Q: What does GGA-PBE give for Ta5RuB4 [Pmm2]?
A: The calculated density is 14.16 g/cm³, the energy relative to the most stable decomposition products is 20 meV/atom, the cohesive energy (E_coh) is 7.94 eV per atom and the electronic DOS g(EF) is 0.42 per eV per atom.

Q: What does r²SCAN give for Fe3Co4Si [P4/nmm]?
A: The calculated density is 7.99 g/cm³, the energy relative to the most stable decomposition products is 6 meV/atom, the cohesive energy (E_coh) is 5.01 eV per atom and the electronic DOS g(EF) is 0.25 per eV per atom.

Q: What does r2SCAN+U+rVV10 give for MnNbI6 [P312]?
A: The calculated density is 5.18 g/cm³, the energy relative to the most stable decomposition products is 28 meV/atom and the electronic DOS g(EF) is 0.35 per eV per atom.

Q: What does r²SCAN give for KBaZn2P2 [P6_3/mmc] (nonmagnetic calculation)?
A: The calculated density is 4.19 g/cm³, the cohesive energy (E_coh) is 2.80 eV per atom and the electronic DOS g(EF) is 0.33 per eV per atom.

Task: estimate the r2SCAN+rVV10 result for BaSrOTe [P4/nmm].
Answer: calculated density 5.24 g/cm³, energy relative to the most stable decomposition products 46 meV/atom and cohesive energy (E_coh) 4.91 eV per atom

Task: estimate the r2SCAN+rVV10 result for vanadium(III) oxyfluoride [Pna2_1].
Answer: calculated density 4.49 g/cm³, energy relative to the most stable decomposition products 58 meV/atom and cohesive energy (E_coh) 5.84 eV per atom
In the lab, VOF (rutile, P42/mnm) shows a density of 4.41 g/cm³ (X-ray density, X-ray cell).

Q: What does GGA-PBE give for Hf3Pt [Pm-3n]?
A: The calculated density is 15.32 g/cm³, the energy relative to the most stable decomposition products is 42 meV/atom, the cohesive energy (E_coh) is 6.71 eV per atom and the electronic DOS g(EF) is 1.27 per eV per atom.

Task: estimate the r²SCAN result for K3Fe2F8 [I4/mmm].
Answer: calculated density 2.77 g/cm³, energy relative to the most stable decomposition products 127 meV/atom and cohesive energy (E_coh) 4.16 eV per atom